Calculated properties

Formula, Space group, Method, Result
tetragonal CsPo4Tl, P4/mmm, r²SCAN+rVV10, "photon-energy span of the hyperbolic band 2.67 eV; chroma 10; CIELAB L* 86; a* (+ red, − green) -2; colour coordinate b* 10; minimum principal-axis plasma energy ħω_p,min 0.46 eV"
tetragonal Ca2Ir, I4/mcm, r²SCAN+rVV10, "photon-energy span of the hyperbolic band 0.00 eV; chroma 3; CIELAB L* 70; a* (+ red, − green) 3; colour coordinate b* 2; minimum principal-axis plasma energy ħω_p,min 3.47 eV"
hexagonal Au5Rb, P6/mmm, r²SCAN+rVV10, "photon-energy span of the hyperbolic band 0.33 eV; chroma 8; CIELAB L* 77; a* (+ red, − green) -6; colour coordinate b* 5; minimum principal-axis plasma energy ħω_p,min 4.76 eV"
trigonal InPt3Sc2, P-3m1, r2SCAN, "photon-energy span of the hyperbolic band 0.00 eV; chroma 21; CIELAB L* 74; a* (+ red, − green) 6; colour coordinate b* 20; minimum principal-axis plasma energy ħω_p,min 5.56 eV"
tetragonal KNi2Te2, I4/mmm, r2SCAN, "photon-energy span of the hyperbolic band 0.26 eV; chroma 22; CIELAB L* 64; a* (+ red, − green) -16; colour coordinate b* 15; minimum principal-axis plasma energy ħω_p,min 0.35 eV"
cubic LiNi2Ti, Fm-3m, r2SCAN, "photon-energy span of the hyperbolic band 0.00 eV; chroma 7; CIELAB L* 76; a* (+ red, − green) 1; colour coordinate b* -6; minimum principal-axis plasma energy ħω_p,min 5.85 eV"
tetragonal HgMg2, P4/nmm, r2SCAN, "photon-energy span of the hyperbolic band 0.00 eV; chroma 4; CIELAB L* 92; a* (+ red, − green) -2; colour coordinate b* 4; minimum principal-axis plasma energy ħω_p,min 7.01 eV"
rhombohedral GeMg2Ni3, R-3m, r2SCAN, "photon-energy span of the hyperbolic band 0.00 eV; chroma 7; CIELAB L* 79; a* (+ red, − green) 3; colour coordinate b* 7; minimum principal-axis plasma energy ħω_p,min 2.90 eV"
hexagonal AlLiSn, P63mc, r2SCAN, "photon-energy span of the hyperbolic band 0.00 eV; chroma 7; CIELAB L* 82; a* (+ red, − green) -6; colour coordinate b* -4; α_sol (flat surface) 48 %"
tetragonal BaCoP2Ru, I-4m2, r²SCAN+rVV10, "photon-energy span of the hyperbolic band 0.00 eV; chroma 5; CIELAB L* 71; a* (+ red, − green) 1; colour coordinate b* 5; minimum principal-axis plasma energy ħω_p,min 2.22 eV"
orthorhombic BaIn4P, Cmcm, r2SCAN, "photon-energy span of the hyperbolic band 0.42 eV; chroma 2; CIELAB L* 87; a* (+ red, − green) 0.00; colour coordinate b* 2; minimum principal-axis plasma energy ħω_p,min 1.75 eV"
cubic AuBe, P213, r2SCAN, "photon-energy span of the hyperbolic band 0.00 eV; chroma 13; CIELAB L* 83; a* (+ red, − green) 3; colour coordinate b* 12; minimum principal-axis plasma energy ħω_p,min 5.30 eV"
HfPdSi, Pnma, r2SCAN, "photon-energy span of the hyperbolic band 0.00 eV; chroma 7; CIELAB L* 78; a* (+ red, − green) 3; colour coordinate b* 6; α_sol (flat surface) 46 %"
tetragonal ordered Ba0.5Sr0.5Cu2As2, P4mm, r2SCAN, "photon-energy span of the hyperbolic band 0.24 eV; chroma 12; CIELAB L* 61; a* (+ red, − green) 4; colour coordinate b* -11; minimum principal-axis plasma energy ħω_p,min 2.27 eV"
Ca3GaN, Pm-3m, r2SCAN, "photon-energy span of the hyperbolic band 0.00 eV; chroma 14; CIELAB L* 55; a* (+ red, − green) -1; colour coordinate b* 14; minimum principal-axis plasma energy ħω_p,min 3.65 eV"
orthorhombic BiCdNa, Pnma, r²SCAN+rVV10, "photon-energy span of the hyperbolic band 0.00 eV; chroma 4; CIELAB L* 75; a* (+ red, − green) 2; colour coordinate b* -4; α_sol (flat surface) 54 %"
orthorhombic Ge3Li7Zn5, Fmm2, r2SCAN, "photon-energy span of the hyperbolic band 0.00 eV; chroma 18; CIELAB L* 60; a* (+ red, − green) 10; colour coordinate b* -15; minimum principal-axis plasma energy ħω_p,min 4.51 eV"
tetragonal O2TeTh2, I4/mmm, r²SCAN+rVV10, "photon-energy span of the hyperbolic band 0.00 eV; chroma 10; CIELAB L* 45; a* (+ red, − green) 10; colour coordinate b* -3; minimum principal-axis plasma energy ħω_p,min 1.63 eV"
hexagonal GeP2Pd3Sr3, P-6m2, r²SCAN+rVV10, "photon-energy span of the hyperbolic band 0.52 eV; chroma 6; CIELAB L* 76; a* (+ red, − green) 0.00; colour coordinate b* 6; minimum principal-axis plasma energy ħω_p,min 0.58 eV"
Y3SnC, Pm-3m, r2SCAN, "photon-energy span of the hyperbolic band 0.00 eV; chroma 8; CIELAB L* 72; a* (+ red, − green) 0.00; colour coordinate b* 8; minimum principal-axis plasma energy ħω_p,min 3.14 eV"
ZrRhCu2, I4/mmm, r2SCAN, "photon-energy span of the hyperbolic band 0.00 eV; chroma 4; CIELAB L* 78; a* (+ red, − green) -2; colour coordinate b* -3; minimum principal-axis plasma energy ħω_p,min 3.82 eV"
tetragonal Al5Au4Zn3, P-42m, r2SCAN, "photon-energy span of the hyperbolic band 0.00 eV; chroma 37; CIELAB L* 91; a* (+ red, − green) -7; colour coordinate b* 36; minimum principal-axis plasma energy ħω_p,min 7.13 eV"
NaPdGa, Pnma, r2SCAN, "photon-energy span of the hyperbolic band 0.00 eV; chroma 7; CIELAB L* 85; a* (+ red, − green) 1; colour coordinate b* 7; minimum principal-axis plasma energy ħω_p,min 3.99 eV"
Mg5Ga3Sn, Amm2, r2SCAN, "photon-energy span of the hyperbolic band 0.00 eV; chroma 3; CIELAB L* 87; a* (+ red, − green) 1; colour coordinate b* -2; minimum principal-axis plasma energy ħω_p,min 4.08 eV"
tetragonal Al2Ga, I4/mmm, r2SCAN, "photon-energy span of the hyperbolic band 0.00 eV; chroma 1; CIELAB L* 97; a* (+ red, − green) 0.00; colour coordinate b* -1; minimum principal-axis plasma energy ħω_p,min 11.22 eV"
cubic Cu4LiZr, F-43m, r2SCAN, "photon-energy span of the hyperbolic band 0.00 eV; chroma 11; CIELAB L* 79; a* (+ red, − green) 6; colour coordinate b* 9; minimum principal-axis plasma energy ħω_p,min 4.05 eV"
hexagonal B4CaMo, P6/mmm, r2SCAN, "photon-energy span of the hyperbolic band 0.00 eV; chroma 3; CIELAB L* 73; a* (+ red, − green) 1; colour coordinate b* 3; minimum principal-axis plasma energy ħω_p,min 2.58 eV"
BaCu6P2, P4/mmm, r2SCAN, "photon-energy span of the hyperbolic band 0.00 eV; chroma 8; CIELAB L* 73; a* (+ red, − green) -1; colour coordinate b* 8; minimum principal-axis plasma energy ħω_p,min 3.79 eV"
rhombohedral BrLu, R-3m, r²SCAN+rVV10, "photon-energy span of the hyperbolic band 0.10 eV; chroma 6; CIELAB L* 60; a* (+ red, − green) -4; colour coordinate b* -5; minimum principal-axis plasma energy ħω_p,min 0.79 eV"
tetragonal CsRu2Sb2, I4/mmm, r2SCAN, "photon-energy span of the hyperbolic band 0.05 eV; chroma 9; CIELAB L* 74; a* (+ red, − green) -6; colour coordinate b* 7; minimum principal-axis plasma energy ħω_p,min 1.03 eV"
rhombohedral As2Cu4Sr, R-3m, r2SCAN, "photon-energy span of the hyperbolic band 0.00 eV; chroma 5; CIELAB L* 75; a* (+ red, − green) -2; colour coordinate b* 4; minimum principal-axis plasma energy ħω_p,min 2.64 eV"
trigonal B4BaPt6, P-3m1, r2SCAN, "photon-energy span of the hyperbolic band 0.05 eV; chroma 11; CIELAB L* 74; a* (+ red, − green) -2; colour coordinate b* 10; minimum principal-axis plasma energy ħω_p,min 3.97 eV"